crystal, space group, method, formation enthalpy [eV atom⁻¹]
AgInZrSe3, P21/m, r2SCAN+rVV10, -0.89
Y₈NTe₃S₃, "R3̄m, No. 166", r2SCAN+rVV10, -1.73
V₃Nb₂B₆, "Cmmm, No. 65", DFT-r2SCAN, -0.81
Ag3BS4, Pmn21, DFT-r2SCAN, -0.15
InMgY, "P6̄2m, No. 189", DFT-r2SCAN, -0.52
FeTlCl₅, "P1̄, No. 2", r2SCAN+U+rVV10, -0.96
TlTcZr₂, "P4/mmm, No. 123", DFT-r2SCAN, -0.32
PbGa2NpCl8, P2/m, r2SCAN+rVV10, -1.49
HfSm₃Na₃S₈, "R3̄m, No. 166", DFT-r2SCAN, -2.05
Na₂UO₆Te, "R3, No. 146", DFT-r2SCAN, -2.21
AuIr₃Sr₂Sb₄, "P4̄m2, No. 115", DFT-r2SCAN, -0.57
InCeCaCl₆, "P3̄1c, No. 163", r2SCAN+U, -2.29
NiCaGe, "C2/m, No. 12", DFT-r2SCAN, -0.56
AuPd₄Sr₂Ge₃, "P4̄m2, No. 115", DFT-r2SCAN, -0.67
AlGa₃Ir₄, "P4/mmm, No. 123", DFT-r2SCAN, -0.58
V₂BaSiO₈, "C2/m, No. 12", DFT-r2SCAN, -2.85
Er2Rh3Ge, R-3m, DFT-r2SCAN, -0.99
PdCoSrAs₂, "I4̄m2, No. 119", DFT-r2SCAN, -0.68
BaInSb, Pnma, r2SCAN+rVV10, -0.92
Na₂Co₂(C₂O₄)₃·2H₂O, "P2₁/c, No. 14", r2SCAN+U+rVV10, -1.36
Os₂SrO₈, "C2/m, No. 12", r2SCAN+rVV10, -1.44
TiFe3, Fm-3m, DFT-r2SCAN, -0.12
C11H9N3O2, P21, r2SCAN+rVV10, -0.15
Sn₅Rh₃Dy₂, "Cmc2₁, No. 36", DFT-r2SCAN, -0.76